First-principles data

aqueous conversion of [Zr(C4H4O6)(OH)(H2O)4]⁺ (distorted pentagonal bipyramidal, singlet, ligand bound by 1 alcohol O and 1 carboxyl O, protonated at alcohol O and carboxyl O) to [Zr(C4H4O6)(OH)(H2O)3]⁺ (capped trigonal prismatic, singlet, ligand bound by 1 alcohol OH and 2 carboxyl O, protonated at alcohol O and coordinated alcohol O), balanced by liquid water; ligand, in any protonation state: L-tartrate / ωB97M-V/SMD//B3LYP-D4 with no outer waters (remark: not checked against measurements) / Gibbs energy change under standard-state conditions at 25 °C: 7.5 kJ/mol
aqueous conversion of [Hf(C6H6NO6)(OH)(H2O)3] (dodecahedral, singlet, ligand bound by 1 amine N and 3 carboxyl O) to [Hf(C6H6NO6)(OH)(H2O)2] (capped octahedral, singlet, ligand bound by 1 amine N and 3 carboxyl O), balanced by liquid water; ligand, in any protonation state: nitrilotriacetate / r2SCAN-D4/SMD//B3LYP-D4 with no outer waters (remark: not checked against measurements) / Gibbs energy change under standard-state conditions at 25 °C: -1.7 kJ/mol
aqueous conversion of [Ti(C10H14N2O8)(H2O)2]²⁺ (dodecahedral, singlet, ligand bound by 2 amine N and 4 carboxyl O, protonated at carboxyl O ×2) to [TiO(C10H16N2O8)]²⁺ (capped trigonal prismatic, singlet, ligand bound by 2 amine N and 4 carboxyl O, protonated at carboxyl O ×4), balanced by liquid water; ligand, in any protonation state: ethylenediaminetetraacetate / PBE0-D3(BJ)/SMD//B3LYP-D4 with no outer waters (remark: not checked against measurements) / Gibbs energy change under standard-state conditions at 25 °C: 10.0 kJ/mol
the aqueous conversion of [Ce(C7H5O2)(H2O)7]²⁺ (capped square antiprismatic, doublet, ligand bound by 2 carboxyl O) to [Ce(C7H5O2)(H2O)6]²⁺ (dodecahedral, doublet, ligand bound by 2 carboxyl O), balanced by liquid water; ligand, in any protonation state: benzoate / ωB97M-V/SMD//B3LYP-D4 with no outer waters (remark: not checked against measurements) / Gibbs energy change under standard-state conditions at 25 °C: 3.9 kJ/mol
the aqueous conversion of [TeOF(OH)2]⁻ (seesaw, singlet) to [TeO2F]⁻ (trigonal pyramidal, singlet), balanced by liquid water / PBE0-D3(BJ)/SMD//B3LYP-D4 with no outer waters (remark: not checked against measurements) / Gibbs energy change under standard-state conditions at 25 °C: 11.2 kJ/mol
aqueous conversion of [Cu(C4H2O4)(H2O)2]⁻ (T-shaped, singlet, ligand bound by 1 carboxyl O) to [Cu(C4H2O4)(H2O)]⁻ (T-shaped, singlet, ligand bound by 2 carboxyl O), balanced by liquid water; ligand, in any protonation state: maleate / PBE0-D3(BJ)/SMD//B3LYP-D4 with no outer waters (remark: not checked against measurements) / Gibbs energy change under standard-state conditions at 25 °C: -5.8 kJ/mol
aqueous conversion of [Pb(C2H3O2)2(H2O)] (roughly square pyramidal, singlet, ligand bound by 4 carboxyl O) to [Pb(C2H3O2)2(H2O)2] (pentagonal pyramidal, singlet, ligand bound by 4 carboxyl O), balanced by liquid water; ligand, in any protonation state: acetate / ωB97M-V/SMD//B3LYP-D4 with no outer waters (remark: not checked against measurements) / Gibbs energy change under standard-state conditions at 25 °C: 12.4 kJ/mol
aqueous conversion of [Mo(C6H6O7)(OH)2(H2O)] (distorted octahedral, triplet, ligand bound by 1 alcohol OH and 2 carboxyl O, protonated at carboxyl O and coordinated alcohol O) to [MoO(C6H6O7)(H2O)2] (octahedral, singlet, ligand bound by 1 alcohol O and 2 carboxyl O, protonated at carboxyl O ×2), balanced by liquid water; ligand, in any protonation state: citrate / PBE0-D3(BJ)/SMD//B3LYP-D4 with no outer waters (remark: not checked against measurements) / Gibbs energy change under standard-state conditions at 25 °C: 18.5 kJ/mol
aqueous conversion of [Ce(C2H5O7P2)(OH)(H2O)4] (dodecahedral, singlet, ligand bound by 3 phosphoryl O, protonated at alcohol O and phosphoryl O) to [Ce(C2H5O7P2)(OH)(H2O)4] (square antiprismatic, singlet, ligand bound by 1 alcohol O and 2 phosphoryl O, protonated at phosphoryl O ×2), ligand, in any protonation state: 1-hydroxyethane-1,1-diphosphonate / LC-ωPBE-D3(BJ)/SMD//B3LYP-D4 with no outer waters (remark: not checked against measurements) / Gibbs energy change under standard-state conditions at 25 °C: -2.3 kJ/mol
aqueous conversion of [WO2(C3H2O4)2]²⁻ (distorted octahedral, singlet, ligand bound by 4 carboxyl O) to [WO2(C3H2O4)(C3H3O4)(OH)]²⁻ (octahedral, singlet, ligand bound by 3 carboxyl O, protonated at carboxyl O), balanced by liquid water; ligand, in any protonation state: malonate / r2SCAN-D4/SMD//B3LYP-D4 with no outer waters (remark: not checked against measurements) / Gibbs energy change under standard-state conditions at 25 °C: 13.9 kJ/mol
the aqueous conversion of [Sc(C6H4O2)(OH)(H2O)3] (distorted octahedral, singlet, ligand bound by 2 phenolic O) to [Sc(C6H4O2)(OH)(H2O)4] (pentagonal bipyramidal, singlet, ligand bound by 2 phenolic O), balanced by liquid water; ligand, in any protonation state: catecholate / LC-ωPBE-D3(BJ)/SMD//B3LYP-D4 with no outer waters (remark: not checked against measurements) / Gibbs energy change under standard-state conditions at 25 °C: 20.5 kJ/mol
aqueous conversion of [Pd(C3H3O4)(H2O)3]⁺ (square planar, singlet, ligand bound by 1 carboxyl O, protonated at carboxyl O) to [Pd(C3H3O4)(H2O)2]⁺ (square planar, singlet, ligand bound by 2 carboxyl O, protonated at carboxyl O), balanced by liquid water; ligand, in any protonation state: malonate / PBE0-D3(BJ)/SMD//B3LYP-D4 with no outer waters (remark: not checked against measurements) / Gibbs energy change under standard-state conditions at 25 °C: 10.0 kJ/mol
aqueous conversion of [Bi(C2O4)(OH)(H2O)3] (pentagonal pyramidal, singlet, ligand bound by 2 carboxyl O) to [Bi(C2O4)(OH)(H2O)] (seesaw, singlet, ligand bound by 2 carboxyl O), balanced by liquid water; ligand, in any protonation state: oxalate / PBE0-D3(BJ)/SMD//B3LYP-D4 with no outer waters (remark: not checked against measurements) / Gibbs energy change under standard-state conditions at 25 °C: -6.5 kJ/mol
aqueous conversion of [La(C2H4NO2)(OH)(H2O)7]⁺ (tricapped trigonal prismatic, singlet, ligand bound by 1 carboxyl O) to [La(C2H4NO2)(OH)(H2O)3]⁺ (octahedral, singlet, ligand bound by 1 amine N and 1 carboxyl O), balanced by liquid water; ligand, in any protonation state: glycinate / PBE0-D3(BJ)/SMD//B3LYP-D4 with no outer waters (remark: not checked against measurements) / Gibbs energy change under standard-state conditions at 25 °C: -14.0 kJ/mol
aqueous conversion of [ReO3(C3H3O4)(H2O)2] (distorted octahedral, singlet, ligand bound by 1 carboxyl O, protonated at carboxyl O) to [ReO3(C3H3O4)(H2O)] (octahedral, singlet, ligand bound by 2 carboxyl O, protonated at carboxyl O), balanced by liquid water; ligand, in any protonation state: malonate / PBE0-D3(BJ)/SMD//B3LYP-D4 with no outer waters (remark: not checked against measurements) / Gibbs energy change under standard-state conditions at 25 °C: -1.2 kJ/mol
aqueous conversion of [Ti(H2PO4)2(OH)3(H2O)]⁻ (octahedral, singlet, ligand bound by 2 phosphoryl O, protonated at phosphoryl O ×4) to [Ti(HPO4)2(OH)(H2O)2]⁻ (octahedral, singlet, ligand bound by 3 phosphoryl O, protonated at phosphoryl O ×2), balanced by liquid water; ligand, in any protonation state: phosphate / r2SCAN-D4/SMD//B3LYP-D4 with no outer waters (remark: not checked against measurements) / Gibbs energy change under standard-state conditions at 25 °C: 3.9 kJ/mol